Computed values

| compound | system | method | remark | E_seg,min (from a bulk Mo substitutional site, negative if bound) [eV] |
|---|---|---|---|---|
| Ni at the [1-10] Σ11 (332) symmetric tilt grain boundary in bcc Mo | 1 solute atom per 0.93 nm² | GGA-PBEsol | the same calculation in r2SCAN missed its lab check | -1.40 |